{"formula": "α-cristobalite SiO2(101) slab bearing 4.9 single silanols (≡Si-OH) per square nanometer of surface", "case": "band of the O-H stretch of weakly hydrogen-bonded OH bonded to Si (2 modes per cell) at the reacting site after the step O-H* + SiPh(OMe)3 → O-SiPh(OMe)2* + MeOH, supercell cross-section 1.6 nm²", "xc": "rev-vdW-DF2", "remark": "the product may have lower forms", "mean length of the stretching bonds [Å]": 0.978}
{"formula": "Si(100)-(2×1), with one H on each dimer atom", "case": "band of the Mo-Cl stretch of Cl bonded to Mo (mixed with the skeletal bend at Mo bonded to Cl, two O and Si; one mode per cell) at the reacting site after the step Si-H* + MoO2Cl2 → Si-MoO2Cl* + HCl, 1.2 nm² cell", "xc": "GGA-PBEsol", "remark": "the product may have lower forms", "mean length of the stretching bonds [Å]": 2.252}
{"formula": "β-Si3N4(0001) with surface densities of 6.0 nm⁻² for NH2 and 6.0 nm⁻² for NH", "case": "band of the C-C stretch of CH bonded to two C and Hf (mixed with the bend of CH bonded to two C and Hf; the 2nd highest in wavenumber of 3 such; 6 modes per cell) at the reacting site after the step N-H* + Hf(MeCp)2Me(OMe) → N-Hf(MeCp)2(OMe)* + CH4, supercell cross-section 1.5 nm²", "xc": "rev-vdW-DF2", "remark": "the product may have lower forms", "mean length of the stretching bonds [Å]": 1.419}